Calculated properties

[r²SCAN] La3Ni2Cu3 (Cmcm, No. 63), P_i center (remark: with one Cu atom pushed out of its site, with the framework broken): E_bind (single P interstitial) = 2.16 eV
[r2SCAN+rVV10] Hg3BeTe4 (P-43m, No. 215), P_i center: E_bind (single P interstitial) = -2.14 eV, lattice volume expansion due to a single phosphorus interstitial = 16.6 Å3, net spin moment change of the simulation cell after inserting one phosphorus atom = 1 μ_B
[r²SCAN] Rh2As (Pnma), interstitial P (remark: with the framework broken): E_bind (single P interstitial) = -0.56 eV
[r²SCAN] Rh2WO6 (P42/mnm, No. 136), P_i center: E_bind (single P interstitial) = -3.05 eV, lattice volume expansion due to a single phosphorus interstitial = 23.9 Å3, net spin moment change of the simulation cell after inserting one phosphorus atom = 0.99 μ_B
[r²SCAN] Co2Al5 (P63/mmc, No. 194), P_i center: E_bind (single P interstitial) = -1.88 eV, lattice volume expansion due to a single phosphorus interstitial = 15.9 Å3, net spin moment change of the simulation cell after inserting one phosphorus atom = 0.00 μ_B
[r²SCAN] Gd3AlO6 (Cmc21, No. 36), P_i center: E_bind (single P interstitial) = -4.92 eV, lattice volume expansion due to a single phosphorus interstitial = 21.4 Å3, net spin moment change of the simulation cell after inserting one phosphorus atom = -1 μ_B
[r²SCAN] Hf4TaN4 (I4/m), interstitial P: E_bind (single P interstitial) = -0.56 eV, lattice volume expansion due to a single phosphorus interstitial = 13.5 Å3, net spin moment change of the simulation cell after inserting one phosphorus atom = 0.00 μ_B
[r²SCAN] Sr3Y(BO3)3 (R-3), interstitial P (remark: with the framework broken): E_bind (single P interstitial) = -3.57 eV
[r²SCAN] miassite (Rh17S15), P_i center: E_bind (single P interstitial) = 0.56 eV, lattice volume expansion due to a single phosphorus interstitial = 10.6 Å3, net spin moment change of the simulation cell after inserting one phosphorus atom = 0.00 μ_B
[r²SCAN] ordered In0.5Al0.5O (R-3m, No. 166), P_i center (remark: may include the filling of a band, for that concentration alone): E_bind (single P interstitial) = -4.51 eV
[r²SCAN] Co7Ge (Pmm2, No. 25), P_i center: E_bind (single P interstitial) = -1.58 eV, lattice volume expansion due to a single phosphorus interstitial = 16.3 Å3, net spin moment change of the simulation cell after inserting one phosphorus atom = -1.77 μ_B
[r²SCAN] pyrochlore Lu2Ru2O7, P_i center (remark: may include the filling of a band): E_bind (single P interstitial) = 0.43 eV
[r²SCAN] Lu4Al2O9 (P21/c), interstitial P: E_bind (single P interstitial) = -3.90 eV, lattice volume expansion due to a single phosphorus interstitial = 15.0 Å3, net spin moment change of the simulation cell after inserting one phosphorus atom = 1 μ_B
[r²SCAN] MnNi7 (Fm-3m, No. 225), P_i center: E_bind (single P interstitial) = -0.99 eV, lattice volume expansion due to a single phosphorus interstitial = 18.4 Å3, net spin moment change of the simulation cell after inserting one phosphorus atom = -0.63 μ_B
[r²SCAN] V2GaC MAX phase, P_i center: E_bind (single P interstitial) = -2.58 eV, lattice volume expansion due to a single phosphorus interstitial = 12.2 Å3, net spin moment change of the simulation cell after inserting one phosphorus atom = 0.00 μ_B
[r2SCAN+rVV10] Cd3BeSe4 (P-43m, No. 215), P_i center: E_bind (single P interstitial) = -2.59 eV, lattice volume expansion due to a single phosphorus interstitial = 23.2 Å3, net spin moment change of the simulation cell after inserting one phosphorus atom = 1 μ_B
[r²SCAN] Mn5Si3-type pentaniobium trisilicide, P_i center: E_bind (single P interstitial) = 2.89 eV, lattice volume expansion due to a single phosphorus interstitial = 10.2 Å3, net spin moment change of the simulation cell after inserting one phosphorus atom = 0.00 μ_B
[r²SCAN] Hf3C2O (C2/m), interstitial P (remark: with one O atom pushed out of its site, with the framework broken): E_bind (single P interstitial) = -0.97 eV
[r²SCAN] delta′-NbN (P63/mmc), interstitial P (remark: with one N atom pushed out of its site): E_bind (single P interstitial) = -7.28 eV, lattice volume expansion due to a single phosphorus interstitial = 19.9 Å3
[r²SCAN] Pt2Ge3 (Pnma, No. 62), P_i center (remark: with the framework broken): E_bind (single P interstitial) = -1.63 eV
[r²SCAN] Zr3Ni6Al2 (Im-3m), interstitial P: E_bind (single P interstitial) = 3.20 eV, lattice volume expansion due to a single phosphorus interstitial = 13.1 Å3, net spin moment change of the simulation cell after inserting one phosphorus atom = 0.00 μ_B